Simulation summary

low-density a-InGaZnO₄ (ρ = 4.75 g/cm³), O atom (bonded to 1 In and 2 Ga; 2.64 Å from the defect) at interstitial H (charge -1; as H on metal; nearest metals Ga at 1.5 Å, In at 3.0 Å, Ga at 3.2 Å, Ga at 3.4 Å and Ga at 3.5 Å)
functional: r2SCAN meta-GGA
remark: not checked against measurements; a learned potential made the glass; usually not the lowest form at this charge; without the cell's charged background, about 0.2 eV higher per unit of positive charge; with the core hole its sign may differ
initial-state O 1s core-level shift (CLS) from the mean O binding energy in the defect-free film: -0.13 eV
O 1s binding energy shift in the initial-state approximation, relative to the same atom without the defect: -0.08 eV

amorphous In-Ga-Zn oxide (In:Ga:Zn = 4:2:3), O atom (bonded to 1 In, 1 Ga and 1 Zn; to 3 In and 1 Zn without the defect; 2.40 Å from the defect) at interstitial H (charge -1; as a hydroxyl; nearest metals In at 2.4 Å, In at 2.5 Å, Ga at 2.9 Å, Ga at 2.9 Å and In at 3.1 Å)
functional: r2SCAN meta-GGA
remark: not checked against measurements; a learned potential made the glass; it may ionize in a larger cell; metals trap two of the electrons, and in HSE06 such forms are almost never as stable as charge +1; includes a lasting rearrangement of the glass; without the cell's charged background, about 0.2 eV higher per unit of positive charge; with the core hole its sign may differ
initial-state O 1s core-level shift (CLS) from the mean O binding energy in the defect-free film: -0.39 eV
O 1s binding energy shift in the initial-state approximation, relative to the same atom without the defect: -0.32 eV

amorphous In-Ga-Zn oxide (In:Ga:Zn = 2:1:1), O atom (bonded to 2 In, 1 Ga and 1 Zn; 2.60 Å from the defect) at interstitial H (charge -1; as a hydroxyl; nearest metals In at 2.7 Å, In at 2.8 Å, In at 2.9 Å, Ga at 2.9 Å and Ga at 2.9 Å)
functional: r2SCAN meta-GGA
remark: not checked against measurements; a learned potential made the glass; metals trap two of the electrons, and in HSE06 such forms are almost never as stable as charge +1; includes a lasting rearrangement of the glass; without the cell's charged background, about 0.2 eV higher per unit of positive charge; with the core hole its sign may differ
initial-state O 1s core-level shift (CLS) from the mean O binding energy in the defect-free film: 0.08 eV
O 1s binding energy shift in the initial-state approximation, relative to the same atom without the defect: -0.27 eV

amorphous In-Ga-Zn-O (In:Ga:Zn = 1:1:2), O atom (bonded to 2 In, 1 Ga and 1 Zn; 3.37 Å from the defect) at an O vacancy holding two H (charge +2; as one H on metal and a hydroxyl; the missing O was bonded to 2 In and 2 Zn; nearest metals Zn at 1.8 Å, In at 2.1 Å, In at 2.4 Å, Zn at 3.0 Å and Ga at 3.4 Å)
functional: r2SCAN meta-GGA
remark: not checked against measurements; a learned potential made the glass; without the cell's charged background, about 0.2 eV higher per unit of positive charge; with the core hole its sign may differ
initial-state O 1s core-level shift (CLS) from the mean O binding energy in the defect-free film: 0.95 eV
O 1s binding energy shift in the initial-state approximation, relative to the same atom without the defect: 0.11 eV

In₂O₃ in the amorphous state, O atom (bonded to 4 In; 3.48 Å from the defect) at interstitial H (charge +1; as a hydroxyl; nearest metals In at 2.5 Å, In at 2.6 Å, In at 2.7 Å, In at 2.7 Å and In at 2.7 Å)
functional: r2SCAN meta-GGA
remark: not checked against measurements; a learned potential made the glass; without the cell's charged background, about 0.2 eV higher per unit of positive charge; with the core hole its sign may differ
initial-state O 1s core-level shift (CLS) from the mean O binding energy in the defect-free film: 0.63 eV
O 1s binding energy shift in the initial-state approximation, relative to the same atom without the defect: 0.23 eV